Computed values

Crystal & Symmetry & Case & Functional & Remark & Result \\
\hline
m-hafnium oxide & - & scandium–lithium defect pair (Sc$_{Hf}$–Li$_{i}$), charge +1, spin 1/2, about C1 symmetry, nucleus: Sc with 7 O at 2.04 to 2.27 Å and 1 Li at 2.43 Å, part of the defect, 2.19 Å from the atom with the most spin & DD-PBE0 on HSE06 geometries & - & Voronoi spin population of the atom -0.011 electrons \\
gaseous Ru(acac)2(CO)2 & - & name: bis(acetylacetonato)dicarbonylruthenium & G0W0@ωB97X-D3(BJ)//ωB97X-D3(BJ) & not checked against measurements & binding energy of occupied level 19, counted from the highest, with levels of like energy grouped 15.0 eV; binding energy of occupied level 20, counted from the highest, with levels of like energy grouped 15.1 eV; binding energy of occupied level 21, counted from the highest, with levels of like energy grouped 15.4 eV; binding energy of occupied level 22, counted from the highest, with levels of like energy grouped 15.6 eV; binding energy of occupied level 23, counted from the highest, with levels of like energy grouped 15.7 eV; binding energy of occupied level 24, counted from the highest, with levels of like energy grouped 16.0 eV \\
amorphous In-Zn oxide (In:Zn = 1:3) & - & O atom (bonded to 3 In and 1 Zn; 3.82 Å from the defect) at an O vacancy holding one H (charge -1; as H on metal; the missing O was bonded to 1 In and 3 Zn; nearest metals Zn at 1.9 Å, Zn at 2.0 Å, Zn at 2.1 Å, In at 2.2 Å and Zn at 3.1 Å) & HSE06 on r2SCAN geometries & such values missed their lab check; a learned potential made the glass; it may ionize in a larger cell; metals trap two of the electrons, and in HSE06 such forms are almost never as stable as charge +1 & electric quadrupole coupling constant C_Q of the O-17 nucleus 2.48 MHz \\
Ge dangling bond back-bonded to three Ge atoms near the GeO$_{2}$/Ge(001) interface & - & 1.5 Å into the Ge from interface 2, total charge -1, reaction: Ge-H + H in a bond of the channel → bare Ge + H2 & HISS + transition-state theory with a kT/h prefactor & one path at one site in one model; the bonds that change differ from those named; may include a change elsewhere in the stack; not checked against measurements & log10 k$_{f}$ (k$_{f}$ in s⁻¹, ZPE-corrected) at 125 °C -7.0; log10 k$_{f}$ (k$_{f}$ in s⁻¹, ZPE-corrected) at 400 °C 1.4 \\
gaseous GaPhCl2 & - & name: dichloro(phenyl)gallium & G0W0@ωB97X-D3(BJ)//ωB97X-D3(BJ) & not checked against measurements & binding energy of occupied level 14, counted from the highest, with levels of like energy grouped 17.7 eV; binding energy of occupied level 15, counted from the highest, with levels of like energy grouped 19.9 eV; binding energy of occupied level 16, counted from the highest, with levels of like energy grouped 23.8 eV; binding energy of occupied level 17, counted from the highest, with levels of like energy grouped 24.0 eV; binding energy of occupied level 18, counted from the highest, with levels of like energy grouped 24.4 eV; binding energy of occupied level 19, counted from the highest, with levels of like energy grouped 25.0 eV \\
Al(C$_{2}$H$_{5}$)$_{3}$* → Al(C$_{2}$H$_{5}$)$_{2}$* + C$_{2}$H$_{5}$* on F-precovered, Al-terminated RuAl(100) (11.2 F/nm²) & - & periodic surface cell of 1.07 square nanometres & rev-vdW-DF2 & this method missed its lab check on clean surfaces' barriers; the layer rearranges into a higher form than its reference, and a lower one may exist; it binds differently on the clean surface & ΔE$_{a}$,app (covered − clean), with gas-phase reference states -0.50 eV \\
Si & Fd-3m & Si vacancy at the Frank partial of vacancy type, Burgers vector 1/3⟨111⟩, line along ⟨110⟩, fault plane (111), core structure: 5/7 ring, with every atom fourfold, one defect per 15.4 Å of line & r²SCAN & this method missed its lab check; may include the metastable core's own relaxation & defect–dislocation binding energy for q = 0, positive for attraction 2.83 eV; defect–dislocation binding energy for q = +1, positive for attraction 3.06 eV; defect–dislocation binding energy for q = -1, positive for attraction 2.82 eV \\
hydroxylated monoclinic ZrO$_{2}$ ($\bar{1}$11) facet with 4.5 μ-OH groups per nm² & - & P atom (bonded to 3 O and C) of intact adsorbed BuPO3H2, surface coverage 0.75 nm⁻² & HSE06 ΔSCF on r2SCAN+rVV10 geometries & its lab check passed, but had no case like this; at best metastable, as a reacted form is lower & P 2p3/2 BE (vs. E$_{vac}$ of the adsorbate-free surface, one-point calibration to experiment) 138.34 eV \\
amorphous InGaZnO$_{4}$ surface with 6.9 OH groups per nm² & - & band of the twist of CH2 bonded to C and N (mixed with the rock of CH3 bonded to C; the lower in wavenumber of 2 such; one mode per cell) at the reacting site before the step O-SiH2(NEt2)* + H2O → O-SiH2(OH)* + HNEt2 (earlier: SiH2(NEt2)2 binds at O-H and loses NEt2 as HNEt2), slab model with a cell area of 1.2 nm² & rev-vdW-DF2 & such values missed their lab check in r2SCAN+rVV10; one small patch, and a learned potential made the glass & band position (harmonic approximation) 1277 cm^-1 \\
Ru$_{2}$Al$_{3}$ intermetallic & I4/mmm & dissolved Mo, chemical potentials bounded by the elemental phases or spontaneous vacancy formation, competing compounds not considered & PBEsol on r2SCAN geometries & the same calculation in r2SCAN missed its lab check; this route is in doubt & activation energy for Ru-vacancy-mediated diffusion at equilibrium under Ru-rich conditions, referenced to the most stable site 7.23 eV; Al-rich equilibrium activation enthalpy of diffusion via V_Ru, with its most stable site as the zero of energy 3.71 eV \\
4H-SiC & P63mc & Ir on C's site, 4H polytype, quasi-cubic (k) C site, charge +1 & HSE06 (partly with r2SCAN force constants) + T-matrix & not checked against measurements; the defect's scattering is probably a little low; a charged defect's resonance can depend on the cell's size; from a small supercell, whose images affect the defect strongly & lowest phonon scattering resonance frequency (sharp or broad) from phase-shift analysis 1.9 THz \\
cubic yttrium oxide & - & aluminum–hydrogen defect pair (Al$_{Y}$–H$_{i}$), net charge +1, at the Y lattice position having 6 O atoms 2.25 to 2.33 Å away & r²SCAN & such values missed their lab check, which had only other elements & Y 3d binding energy shift relative to defect-free bulk in the initial-state approximation (single atom 3.4 Å from the defect centre) 0.42 eV; mean Y 3d BE shift vs. defect-free bulk in the initial-state approximation (2 atoms 3.6 Å from the defect centre, lower-valued of 2 groups at this distance) 0.29 eV; initial-state Y 3d core-level binding energy shift relative to the pristine crystal for an atom 3.6 Å from the defect center (higher value of 2 inequivalent site types at that distance) 0.37 eV; Y 3d binding energy shift relative to defect-free bulk in the initial-state approximation (single atom 3.9 Å from the defect centre) 0.57 eV; Y 3d binding energy shift relative to defect-free bulk in the initial-state approximation (single atom 4.0 Å from the defect centre) 0.55 eV; initial-state Y 3d ΔBE referenced to the defect-free host (1 atom, distance to defect center 4.1 Å, algebraic minimum over 2 nonequivalent sites at that distance) 0.30 eV \\
α-cristobalite SiO2(101) with 4.9 single silanols per nm² & - & reaction O-BCl(OH)* + H2O → O-B(OH)2* + HCl (co-reactant's ligand exchange; following O-H* + BCl3 → O-BCl2* + HCl and then O-BCl2* + H2O → O-BCl(OH)* + HCl; the grafted B is bonded to one O of the surface), 1.63 nm² cell & transition-state theory on r2SCAN+rVV10 & this method missed its lab check on barriers & decadic logarithm of the rate of passage over the barrier (s⁻¹ per empty site) starting from gas at 1 Torr and 300 °C 4.8; decadic logarithm of the rate of passage over the barrier (s⁻¹ per empty site) starting from gas at 1 Torr and 400 °C 4.3; log10 of the first-order rate constant in s⁻¹ for barrier crossing from the adsorbed state at 100 °C 8.6; log10 of the first-order rate constant in s⁻¹ for barrier crossing from the adsorbed state at 200 °C 9.3; log10 of the first-order rate constant in s⁻¹ for barrier crossing from the adsorbed state at 300 °C 9.8; log10 of the first-order rate constant in s⁻¹ for barrier crossing from the adsorbed state at 400 °C 10.1 \\
Mg/Nb co-doped tetragonal Hf$_{0.5}$Zr$_{0.5}$O$_{2}$ (P42/nmc) with 6.25% Mg and 12.5% Nb on the cation sites & - & 0 GPa, Hf$_{13}$Zr$_{13}$Nb$_{4}$Mg$_{2}$O$_{64}$ quasirandom supercell, single configuration & r2SCAN+rVV10 & the tetragonal cell is distorted, and is tetragonal only on average & Mg effective coordination number 5.4; average length of bonds to Mg 2.093 angstrom; O effective coordination number 3.1; average length of bonds to O 2.109 angstrom \\
amorphous In-Ga-Zn oxide (In:Ga:Zn = 10:1:1) & - & Ga atom (with a share of the trapped electrons; neighbours O at 1.89, 1.89 and 1.95 Å; nearest metal In at 2.88 Å; 1.5 Å from the defect) at an O vacancy (charge 0; the missing O was bonded to 3 In and 1 Ga; nearest metals Ga at 1.5 Å, In at 2.2 Å, In at 2.2 Å, In at 2.8 Å and In at 3.6 Å) & HSE06 on r2SCAN geometries & such values missed their lab check; a learned potential made the glass; the structure isn't a minimum in HSE06; includes a lasting rearrangement of the glass; the sign means little, as η is near 1 & ⁷¹Ga quadrupolar coupling constant C_Q 16.4 MHz; electric field gradient asymmetry parameter 0.94 \\
the reaction AlBr3* → AlBr2* + Br* on Al-terminated D023-ZrAl3(110) & - & - & optB88-vdW//rev-vdW-DF2 & the same calculation in rev-vdW-DF2 missed its lab check & activation barrier relative to the adsorbed reactant 0.02 eV; TS energy vs. gas-phase reactant -2.31 eV \\